DFT results

Calculations on the (11-20) surface of Cs3RbNa2As2 (P3m1) (10.8 Å film) with PBEsol yield an ionisation energy of 2.48 eV.
With HSE06, we obtain for a substitutional Zn impurity at the Cu site in tetragonal copper indium ditelluride (CuInTe2) (I-42d) (1 out of 8) a substitutional energy of 0.65 eV.
Calculations on Cs substituting for K (9-fold site) in K3Ni2F7 (I4/mmm) (1 in 6) with PBEsol (remark: not the ground state) yield a substitutional energy of 0.34 eV.
Calculations on a neutral vacancy on the Ge sublattice (site 1 of 2) in orthorhombic Pt2GeSi (Pmc21) (simulation box of 32 atoms) with HISS yield a D(E) averaged from about 0.4 eV below to about 0.4 eV above E_F of 0.194 states/eV per atom.
Calculations on a substitutional Co impurity at the Ga site in rhombohedral indium gallium zinc oxide (InGaZnO4) (R3m) (1 out of 4) with r2SCAN yield a lattice constant a of 3.318 angstrom, a c of 25.54 angstrom, an average of the 5 shortest interatomic distances from the doping site of 1.916 angstrom and a change in average atomic volume of -0.399 %.
With PBEsol+SOC, we obtain for the (111) surface of Ti6Al2C (Fm-3m) (4.7 Å film) a D(E) averaged from about 0.2 eV below to about 0.2 eV above E_F of 1.248 states/eV per atom, a largest local spin magnetic moment μ_spin of 0.588 μ_B and a largest orbital moment magnitude on any atom of 0.010 μ_B.
Calculations on rhombohedral HfZr3Se8 (R-3m) with rVV10 yield an atomic volume of 26.7 Å^3/atom.
Calculations on orthorhombic FeCo3Ge (Cmcm) with r2SCAN yield a D(E) averaged from about 0.2 eV below to about 0.2 eV above E_F of 0.531 states/eV per atom, a spin polarization P close to the Fermi level of -37.08 %, a G_Hill of 96.60 GPa, a VRH-averaged elastic modulus E of 247.8 GPa, a largest local spin magnetic moment μ_spin of 3.044 μ_B and a Poisson's ratio from the Hill-averaged bulk and shear moduli of 0.283.